Compound, Space group, Theory, Bulk elastic modulus [GPa]
MoTa3W2, #156, GGA-PBEsol, 257
AgTl2GaF6, P-3m1, GGA-PBEsol, 14